Cd2SnSiN4 [Pmn21] by HSE06 with spin-orbit coupling, on the junction's k-mesh -> theoretical junction material's electronic gap including spin–orbit effects 1.34 eV